At the r2SCAN level, RuAl (CsCl prototype), Σ5 (310)[001] symmetric tilt grain boundary, interstitial O (energetically preferred site, 0.84 nm² of boundary area per solute atom) shows a distance between the oxygen solute and its closest aluminum neighbor of 1.77 Å, a distance between the oxygen solute and its closest ruthenium neighbor of 2.24 Å, a Bader partial charge of the O impurity atom of -1.71 e and a Voronoi polyhedral volume of the O solute atom of 10.2 Å^3.

At the r2SCAN level, interstitial O at the coincidence interface of Al3Sc(111) with O-terminated α-quartz SiO2(0001) (solute at its lowest-energy site, one per 0.87 nm², with SiO2 strained 1.7% and 1.7% to fit a 3:4 surface-cell match at 30° rotation) (remark: an idealized interface, with no sites tried inside the SiO2; the partner has distorted; a lower structure may exist) shows a distance between the oxygen solute and its closest aluminum neighbor of 1.89 Å, a distance between the oxygen solute and its closest scandium neighbor of 2.00 Å, a Bader partial charge of the O impurity atom of -1.50 e and a Voronoi polyhedral volume of the O solute atom of 14.9 Å^3.

According to r2SCAN, interstitial O at the Σ11 (113)[1-10] symmetric tilt grain boundary in L12 Al3Sc (energetically preferred site, 1.11 nm² of boundary area per solute atom) has a distance between the oxygen solute and its closest aluminum neighbor of 1.83 Å, a distance between the oxygen solute and its closest scandium neighbor of 2.12 Å, a Bader partial charge of the O impurity atom of -1.76 e and a Voronoi polyhedral volume of the O solute atom of 11.2 Å^3.

At the r2SCAN+rVV10 level, interstitial O at the coincidence interface of Al3Sc(111) with two sheets of graphene (most stable site, one solute atom per 0.87 nm², matched at 3:16 surface cells, rotated by 30°, graphene strained by 1.8% and 1.8%) (remark: an idealized interface, with no sites tried inside the graphene) shows a distance between the oxygen solute and its closest aluminum neighbor of 1.82 Å, a distance between the oxygen solute and its closest scandium neighbor of 2.03 Å, a Bader partial charge of the O impurity atom of -1.70 e and a Voronoi polyhedral volume of the O solute atom of 14.1 Å^3.